Simulation summary

With RPBE//r2SCAN+rVV10, we obtain for the etch step *Zr + *NH2 + HF(g) → *Zr-F + NH3(g) (HF turning NH2 into NH3; once the site has reacted with 2 HF) on bare ZrN(100) (1.36 nm² cell) (remark: not checked against measurements; a better way to the gas may need less; its electronic state is in doubt) an E_a,overall (largest rise from any state to a later one, incl. desorption) of 1.05 eV.
With r2SCAN+rVV10 on rescaled rev-vdW-DF2 geometries, we obtain for outward F diffusion at W(100) (1.2 F atoms/nm², from the lowest-energy site at a depth of 2.15–4.3 Å to the lowest-energy site within 2.15 Å below the surface) (remark: not checked against measurements) an E_a (overall, without ZPE) of 0.06 eV.
Calculations on S penetration into Rh(100) (S coverage 1.7 nm⁻², inward, lowest-energy surface site → lowest-energy site at 2.15–4.3 Å depth) with rev-vdW-DF2 (remark: not checked against measurements; the saddle leads to a state with a displaced host atom) yield an E_a (overall, without ZPE) of 4.84 eV, a barrier zero-point correction ΔZPE of -0.01 eV and a rate prefactor ν at 300 °C of 4.5e+12 s⁻¹.
Calculations on outward transport of nitrogen atoms at the ZrSi2 (021) facet terminated by silicon (axes c < a < b, weakest-bound atom of a 4.9 N atoms/nm² adlayer (3 per cell), others kept on the surface, from its most stable site 2.58–5.16 Å deep to its most stable site within 2.58 Å below the surface) with RPBE on rescaled rev-vdW-DF2 geometries (remark: not checked against measurements; a lower route may have been missed) yield an E_a (overall, without ZPE) of 0.53 eV.
Calculations on outward diffusion of B at the Si-terminated NbSi2(10-12) surface (1.0 B atoms/nm², from its most stable site 2.15 to 4.3 Å deep to that up to 2.15 Å deep) with RPBE on rescaled rev-vdW-DF2 geometries (remark: not checked against measurements; the saddle leads to a state with a displaced host atom) yield an E_a (overall, without ZPE) of 1.27 eV.
Calculations on S penetration into Ti5Si3(0001) (Si/Ti termination) (2.1 S atoms/nm², from the lowest-energy site within 2.15 Å below the surface to the lowest-energy site at a depth of 2.15–4.3 Å) with rev-vdW-DF2 (remark: not checked against measurements) yield an E_a (overall, without ZPE) of 3.58 eV, a barrier zero-point correction ΔZPE of -0.02 eV and a rate prefactor ν at 300 °C of 6.3e+12 s⁻¹.
With rev-vdW-DF2, we obtain for F penetration into NiSi(010) (Ni/Si termination) (lattice parameters ordered b < a < c, most weakly bound atom from the F adlayer of 5.2 atoms nm⁻² (3 per cell), remaining adatoms untouched on the surface, moving from its lowest-energy site at 0–2.15 Å depth to its lowest-energy site at 2.15–4.3 Å depth) (remark: not checked against measurements; a host atom moved far off its site; metastable, as a structure with a displaced host atom lies lower; a whole plane shifted sideways, so it may depend on the slab's size) an E_a (overall, without ZPE) of 1.28 eV, a barrier zero-point correction ΔZPE of -0.01 eV and a rate prefactor ν at 300 °C of 3.4e+12 s⁻¹.
With rev-vdW-DF2//r2SCAN+rVV10, we obtain for the etch step *PH2 + *PH → *P + PH3(g) (PH3 forming from PH2 and a neighbouring PH; once the site has reacted with 3 HCl) on InP(110) at zero adsorbate coverage (1.47 nm² surface cell) (remark: not checked against measurements; a better way to the gas may need less; a higher saddle may lie on the way; the initial surface may have a lower form; the reference surface relaxed to a lower form; the saddle covers only a later part of the step) an E_a,overall (largest rise from any state to a later one, incl. desorption) of 1.28 eV.
With HSE06-D3(BJ)//r2SCAN+rVV10, we obtain for the reaction S-H* + Ti(NMe2)4 → S-Ti(NMe2)3* + HNMe2 (first ligand exchange) on zinc-blende-structure ZnS(110) with one H2S on each top Zn, two intact for every one split into SH and H (1.22 nm² surface cell) (remark: r2SCAN+rVV10 missed its lab check on barriers; no saddle was found; the barrier from the intact adsorbed state is unknown; the reference surface relaxed to a lower form) an E_a,overall incl. desorption (largest energy increase from any state to a later one) of 0.70 eV.
Calculations on the ligand transfer F* + SnCl2 → Cl* + SnFCl, which hands Cl to a top Zn atom (originally bonded to 4 F and 1 O) on fluorine-passivated wurtzite ZnO(10-10) with 11.9 fluorine atoms per nm² (1.34 nm² surface cell) with RPBE//r2SCAN+rVV10 (remark: r2SCAN+rVV10 missed its lab check on barriers; a higher saddle may lie on the way; a lower path may exist; a more strongly bound state lies off this path; no saddle was found; the surface is metastable, as it has a lower form) yield an E_a,overall (largest rise from any state to a later one, incl. desorption) of 0.21 eV.
Calculations on the etch step (*Ge)(*GeH)2Ge• + FNO(g) → (*Ge)(*GeH)2GeF + NO(g) (the dangling bond taking F from FNO) on Ge(110) with a monolayer of H (one on each outermost Ge atom) (1.36 nm² surface cell) with rev-vdW-DF2//r2SCAN+rVV10 (remark: r2SCAN+rVV10 missed its lab check on barriers; a lower path may exist; no saddle was found; semilocal DFT tends to lower or remove radicals' barriers) yield an effective activation energy E_a,eff (largest rise from any state to any subsequent state, desorption included) of 0.12 eV.
With BEEF-vdW on rescaled rev-vdW-DF2 geometries, we obtain for F diffusion toward the bulk at the tetragonal WSi2(112) surface with Si termination (initial state: most stable surface site, final state: most stable subsurface site down to 2.15 Å, moving atom: the most weakly adsorbed of 4 F per cell (4.8 nm⁻²), others remain adsorbed) (remark: not checked against measurements; the saddle leads to a state with another adatom moved) an E_a (overall, without ZPE) of 5.13 eV.